DFT results

Task: estimate the HSE06, with r2SCAN's spin-orbit correction result for Zn2Te3O8 (space group C2/c).
Answer: theoretical photodiode band gap 4.80 eV

Task: estimate the r²SCAN result for Sc4BS3 (space group R-3m).
Answer: bulk modulus K 98 GPa

Task: estimate the Boltzmann equation in r2SCAN result for Hf6ON (space group R-3).
Answer: r2SCAN BTE coherent share of κ_lat at 300 K 0.00 % and mean fractional phonon linewidth at T = 300 K from r²SCAN Boltzmann transport calculations 0.30 %

Task: estimate the r2SCAN+rVV10 result for ordered Mg0.2Zn0.8Te (space group I-4m2).
Answer: density 5.27 g/cm³, energy relative to competing phases 10 meV/atom and cohesive energy 2.73 eV/atom